Calculated properties

We ran ωB97M-V//r²SCAN+rVV10 on ZnMe2 adsorbed on bare wurtzite ZnO(10-10) (coverage 0.75 per nm², reacted: split into ZnCH3 (on O) and CH3 (on Zn), 1 Zn-C bond opened) (remark: not checked against measurements; other products may be lower) and found that its reactive adsorption energy from the gas (negative if exothermic) is -1.38 eV.

We ran r²SCAN+rVV10 on the reaction Al-O + NH3 → Al-NH2 + H-O of one molecule with one Al-O bond in amorphous phase of Al2O3 (at one 1.91 Å bond picked as typical, with the attacked Al bonded to 5 O, and the leaving O to 4 Al at angles of 91°, 92° and 156° to the bond, at the transition state) (remark: a learned potential made the glass; other bonds change too; the attacked bond doesn't fully break) and found that its distance from the attacked Al to the leaving O is 2.30 Å, its distance from the attacked Al to the molecule's N is 1.92 Å, its distance from the molecule's N to the transferred H is 1.63 Å and its distance from the leaving O to the transferred H is 1.03 Å.

We ran transition-state theory on optB88-vdW//r²SCAN+rVV10 on the reaction OH* + aniline → NHPh* + H2O on a-InGaZnO4 slab with 6.9 surface OH per nm² (surface cell area 1.16 nm², p = 10 Pa) (remark: r2SCAN+rVV10 missed its lab check on sticking probabilities; one patch of a glass that a learned potential made; other bonds change too; the slab has a lower form) and found that its log10 of the net rate per site in s⁻¹, ignoring competing reactions (150 °C) is -0.2, its log10 of the net rate per site in s⁻¹, ignoring competing reactions (250 °C) is 0.3, its log10 of the net rate per site in s⁻¹, ignoring competing reactions (350 °C) is 0.7 and its log10 of the net rate per site in s⁻¹, ignoring competing reactions (450 °C) is 1.0.

We ran harmonic transition-state theory on rev-vdW-DF2 on decomposition of adsorbed CC(O)O to adsorbed CO2 and adsorbed atomic carbon on the Ir(111) surface (remark: this method missed its lab check on barriers) and found that its log10 of the forward rate constant in s⁻¹ (200 °C) is 8.1, its log10 of the forward rate constant in s⁻¹ (300 °C) is 9.1, its log10 of the forward rate constant in s⁻¹ (400 °C) is 9.8 and its log10 of the backward rate constant in s⁻¹ (300 °C, per site at unit coverages) is 4.7.

We ran r²SCAN-D4//ωB97X-D3(BJ) on the gas-phase electron-impact dissociative ionization RuH2(CO) + e⁻ → CO⁺ + RuH2 + 2e⁻ (remark: not checked against measurements) and found that its thermochemical threshold energy at 0 K is 16.66 eV.

We ran scalar-relativistic r²SCAN on a two-atom system of uncharged Ar and Ca in free space (lowest state identified, spin-unrestricted SCF) and found that its net number of unpaired spins (2.6 Å apart) is 0.00, its net number of unpaired spins (2.8 Å apart) is 0.00, its net number of unpaired spins (3 Å apart) is 0.00, its net number of unpaired spins (3.25 Å apart) is 0.00, its net number of unpaired spins (3.5 Å apart) is 0.00 and its net number of unpaired spins (3.75 Å apart) is 0.00.

When the reaction Ru(tmm)(CO)3 → C7H5O3Ru* + H* (by C-H scission; Ru(tmm)(CO)3 = tricarbonyl(trimethylenemethane)ruthenium) at a full inhibitor layer of ethanol (bound by EtOH → C2H5O* + ½ H2; 4.2 per nm²), less one molecule per cell, on Pt(111) (clean surface) (supercell area of 1.67 nm²) is calculated with r²SCAN+rVV10 (remark: not checked against measurements), the transition-state energy (relative to the separated reactants) is 0.37 eV, the activation barrier (from the adsorbed state) is 1.16 eV, the shift of the transition-state energy by the inhibitor (inhibited less uninhibited surface, each at its best site) is 3.40 eV and the reaction energy (from the separated reactants to the adsorbed products) is -0.12 eV.

When a two-atom system of uncharged As and Cd in free space (lowest state found, E(AB) − E(A) − E(B)) is calculated with scalar-relativistic MP2 (remark: not checked against measurements), the interaction energy (2.4 Å apart) is 0.376 eV and the interaction energy (2.6 Å apart) is 0.152 eV.